First-principles data

Crystal & Space group & System & Method & Remark & Result \\
\hline
Rb3Nb2Br9 & P63/mmc & (0001) facet, Rb termination above 3 Br & r²SCAN+rVV10 & - & specific surface energy 0.2 J m-2 \\
ScHfGe2 & Amm2 & (001) surface, ending in Ge over Hf & DFT (r2SCAN) & - & WF 4.5 eV \\
α-quartz SiO2 & P3221 & (Mg(Si) + H(i)) complex & PBE0 & - & complex binding energy (Mg(Si)⁻ + H(i)⁺ → (Mg(Si)–H(i))⁰, positive = bound) 2.41 eV; complex binding energy (Mg(Si)²⁻ + H(i)⁺ → (Mg(Si)–H(i))⁻, positive = bound) 3.50 eV \\
monazite-type SrSeO4 & - & Na(Sr) defect & r²SCAN with HSE06 band edges & - & no. of unpaired e⁻ (charge +1) 0.00; no. of unpaired e⁻ (charge 0) 1; no. of unpaired e⁻ (charge -1) 0.00 \\
Ag3Sn2Ge3P6 & I-43m & (100) facet, a half layer of Ge termination above 2 Sn, from the bulk band edges & hybrid DFT (HSE06) & - & ionization potential (IP) 4.6 eV \\
m-HfO2 & - & (Ca(Hf) + Ti(Hf)) complex & hybrid DFT (HSE06) & the host may rearrange around Ca_Hf–Ti_Hf(+2); shallow levels aren't counted & q_max (most positive stable charge) 2 e \\
GaPO4 & C2221 & (011) facet, 2 O termination above O, from the bulk band edges & hybrid DFT (HSE06) & - & ionization potential (IP) 10.4 eV \\
FeIn3Ti2O10 & P21 & (100) facet, O termination above O and 2 O, from the bulk band edges & r²SCAN+U & - & electron affinity (EA) 4.1 eV \\
Dy2O3 & Ia-3 & Sb(Dy) defect, Wyckoff site 8a, x = 0, y = 0, z = 0 & r²SCAN with HSE06 band edges & - & 300 K emission peak width (FWHM) for capture of a CBM electron by the +1 charge state 0.65 eV \\
Yb5Pb3 & P63/mcm & dilute Mn impurity & DFT (r2SCAN) & it replaces Yb; with a chemical potential of -0.55 eV for the replaced atom & impurity solution energy relative to its pure element 1.03 eV \\
LaSiBO5 & P31 & (10-10) surface, ending in O (out of LaSiO) over O, LaSi and O, from the bulk band edges & hybrid DFT (HSE06) & - & electron affinity (EA) 1.2 eV \\
SrMg9Ga3 & C2/m & (001) facet, MgGa termination above 2 Mg and, on the other side, 2 Mg termination above 2 Mg and SrGa2 & DFT (r2SCAN) & - & γ_avg 0.81 J m-2; mean tensile surface stress averaged over in-plane directions 0.9 N/m \\